an O vacancy near the interface of SiO2 on the polar faces of 4H-SiC (model 3) (3.8 Å into the amorphous SiO2 from interface 1, the Si face, (0001), of 4H-SiC against SiO2, at a site bonded to 2 Si) was studied in TASK (remark: one site in one model; includes a wider rearrangement of the stack; its rebonding leaves an atom further out short of a bond; not converged with the cell's size; the same calculation in HSE06 missed its lab check), where its transition level above valence band of 4H-SiC (+2/0) equals 0.97 eV.